S4 Ta1 Zr1 (P2/m, No. 10); PBE+D3(BJ); DOS within ~0.2 eV of EF 0.341 states/eV per atom
B19 MoPt; r2SCAN+rVV10; DOS within ~0.2 eV of EF 0.640 states/eV per atom; ⟨vF⟩ 4.099 10⁵ m/s
Al1 Cu1 Ni2 (Pmm2, No. 25); r2SCAN; DOS within ~0.2 eV of EF 0.519 states/eV per atom; ⟨vF⟩ 4.166 10⁵ m/s
(100)-oriented Ag3 Al4 surface (C2/m, No. 12), 11.4 Å film; PBEsol; DOS within ~0.2 eV of EF 0.391 states/eV per atom
(111)-oriented AuCu3-type YIn3 surface, 5.3 Å film; r2SCAN; DOS within ~0.2 eV of EF 0.698 states/eV per atom
ε-Au3In; revPBE+D3; DOS within ~0.2 eV of EF 0.298 states/eV per atom
(10-10)-oriented C3 Hf2 Ti1 surface (P-3m1, No. 164), 8.4 Å film; PBE; DOS within ~0.2 eV of EF 0.556 states/eV per atom
(110)-oriented Al1 Cu1 surface (P4/mmm, No. 123), 7.9 Å film; RPBE+D3; DOS within ~0.2 eV of EF 0.468 states/eV per atom
(110)-oriented zinc-blende GaBi surface, 11.2 Å film; PBE (remark: doubtful); DOS within ~0.2 eV of EF 0.046 states/eV per atom
(10-10)-oriented Hf1 Ni2 Sb1 surface (P6_3/mmc, No. 194), 7.3 Å film; RPBE; DOS within ~0.2 eV of EF 0.600 states/eV per atom
(001)-oriented Pd1 Si1 surface (P4/nmm, No. 129), 20.1 Å film; r2SCAN (remark: doubtful); DOS within ~0.2 eV of EF 0.253 states/eV per atom
(0001)-oriented O3 Pr2 surface (P-3m1, No. 164), 5.9 Å film; PBE; DOS within ~0.2 eV of EF 1.856 states/eV per atom; spin polarization near the Fermi level 100 %; largest single-site spin moment (m_max) 1.941 μ_B
Hf1 S1 Te1 (P3m1, No. 156), nanosheet, 4 layers; PBE; DOS within ~0.2 eV of EF 0.208 states/eV per atom
(11-20)-oriented As1 Br1 Cu2 surface (P3m1, No. 156), 3.5 Å film; RPBE (remark: doubtful); DOS within ~0.2 eV of EF 0.254 states/eV per atom
TaNb2P3 (P-6m2), (11-20) surface, 10.0 Å film; r2SCAN; DOS within ~0.2 eV of EF 0.443 states/eV per atom
rutile WO2; PBEsol; DOS within ~0.2 eV of EF 0.282 states/eV per atom
(100)-oriented La1 Si1 surface (Cmcm, No. 63), 11.5 Å film; PBE; DOS within ~0.2 eV of EF 0.877 states/eV per atom
(001)-oriented MoPt2-type VPt2 surface (Immm, No. 71), 16.8 Å film; WC; DOS within ~0.2 eV of EF 1.047 states/eV per atom
AgIn (C2/m), (100) surface, 4.9 Å film; PBE (remark: doubtful); DOS within ~0.2 eV of EF 0.464 states/eV per atom
Au, (111)-oriented film, about 13 Å thick, with W for the outermost Au; r2SCAN (remark: doubtful); DOS within ~0.2 eV of EF 0.594 states/eV per atom
(11-20)-oriented C2 W1 Zr1 surface (P-6m2, No. 187), 6.1 Å film; r2SCAN (remark: doubtful); DOS within ~0.2 eV of EF 0.325 states/eV per atom
Ba1 Ge1 Mg1, (100)-oriented film, about 12 Å thick; PBEsol (remark: doubtful); DOS within ~0.2 eV of EF 0.273 states/eV per atom
Ag1 In1 Se2 (P4/nmm, No. 129); r2SCAN; DOS within ~0.2 eV of EF 0.286 states/eV per atom
Nb1 S2 (R-3m, No. 166), nanosheet, 2 layers; LDA; DOS within ~0.2 eV of EF 0.584 states/eV per atom
(110)-oriented L10 MnGa surface, 9.6 Å film; PBE; DOS within ~0.2 eV of EF 0.677 states/eV per atom; spin polarization near the Fermi level -11.81 %; largest single-site spin moment (m_max) 3.152 μ_B
Ta2Si (I4/mcm), (101) surface, 3.9 Å film; PBEsol; DOS within ~0.2 eV of EF 0.861 states/eV per atom
1T'-TaTe2 (C2/m); r2SCAN+D3(BJ); DOS within ~0.2 eV of EF 0.363 states/eV per atom
Bi, (0001) film, about 8 Å thick; PBEsol; DOS within ~0.2 eV of EF 0.119 states/eV per atom
Ga1 Mg1 N1 (P4/nmm, No. 129); PBE; DOS within ~0.2 eV of EF 0.084 states/eV per atom
(001)-oriented Al5 Cd1 surface (P2/m, No. 10), 7.2 Å film; WC; DOS within ~0.2 eV of EF 0.466 states/eV per atom
Cu2 Se1 Te1 (Pmm2, No. 25), nanosheet, 2 layers; PBE+D3(BJ); DOS within ~0.2 eV of EF 0.407 states/eV per atom
Sn (Fm-3m), (110) surface, 5.1 Å film; PBE; DOS within ~0.2 eV of EF 0.708 states/eV per atom